Simulation summary

lithium tantalate (#63) (-2% (100) biaxial strain) was studied in HSE, where its theoretical smallest direct gap equals 5.421 eV. When unstrained LiTaO3 (R3c) is measured, the smallest direct gap is 4.9 eV (298 K).